First-principles data

[r²SCAN] SnSc₃N (space group Pm3̄m, no. 221): net moment = 0.00 μB/atom
[r²SCAN] LaNi4Ga (space group P-6m2): net moment = 0.00 μB/atom
[r²SCAN] Fe₂GdH₆ (space group F4̄3m, no. 216): net moment = 0.44 μB/atom
[r2SCAN+rVV10] Ga2SnSiS6 (space group P1): net moment = 0.00 μB/atom
[HSE06+D3] Mg2TeI2 (space group R-3m): net moment = 0.00 μB/atom
[r²SCAN] Ca₄BiO₁₀B₃ (space group Cm, no. 8): net moment = 0.00 μB/atom
[optB86b-vdW] BiBr2F (space group Cmcm): net moment = 0.00 μB/atom
[r2SCAN+rVV10] CdGeP2S6 (space group Pc): net moment = 0.00 μB/atom